* ordered ZnPSe1.5S1.5 (space group R-3): r2SCAN+rVV10 density 4.12 g/cm^3, energy relative to competing phases 11 meV atom⁻¹, E_coh 3.22 eV atom⁻¹
* Cu3Br2Cl (space group C2/m): r2SCAN+rVV10 density 5.12 g/cm^3, E_coh 3.17 eV atom⁻¹
* CdCaN (space group P4/nmm): r2SCAN+rVV10 density 5.33 g/cm^3, E_coh 3.35 eV atom⁻¹, DOS at the Fermi level 0.403 per eV per atom
* LaPtSb (space group P63/mmc): r2SCAN density 9.87 g/cm^3, energy relative to competing phases -94 meV atom⁻¹, E_coh 5.39 eV atom⁻¹, DOS at the Fermi level 0.26 per eV per atom
* Mo6AlS8 (space group P1): r2SCAN density 5.20 g/cm^3, energy relative to competing phases 27 meV atom⁻¹, E_coh 4.91 eV atom⁻¹, DOS at the Fermi level 0.51 per eV per atom
* Al8Cu4Lu (space group I4/mmm): r2SCAN density 5.59 g/cm^3, energy relative to competing phases 3 meV atom⁻¹, E_coh 4.06 eV atom⁻¹, DOS at the Fermi level 0.26 per eV per atom
* Sc2MgO4 (space group Fd-3m): r2SCAN density 3.54 g/cm^3, E_coh 6.58 eV atom⁻¹
* PtPdCa2 (space group Fm-3m): PBE density 7.34 g/cm^3, energy relative to competing phases 13 meV atom⁻¹, E_coh 4.05 eV atom⁻¹, DOS at the Fermi level 0.25 per eV per atom
* NiCeSi2 (space group Cmcm): r2SCAN density 6.25 g/cm^3, energy relative to competing phases -40 meV atom⁻¹, E_coh 5.34 eV atom⁻¹, DOS at the Fermi level 0.94 per eV per atom [expt.: density = 6.12 g/cm³ (NiCeSi2 type, X-ray density, X-ray diffraction)]
* Al3Zr3Si4 (space group Cmmm): r2SCAN density 4.61 g/cm^3, E_coh 5.23 eV atom⁻¹, DOS at the Fermi level 0.18 per eV per atom
* RaNi12B6 (space group Cmcm): r2SCAN density 8.03 g/cm^3, energy relative to competing phases 82 meV atom⁻¹, E_coh 5.17 eV atom⁻¹, DOS at the Fermi level 0.53 per eV per atom
* stillwellite-type LaGeBO5 (space group P31): r2SCAN density 5.15 g/cm^3, energy relative to competing phases -5 meV atom⁻¹, E_coh 6.30 eV atom⁻¹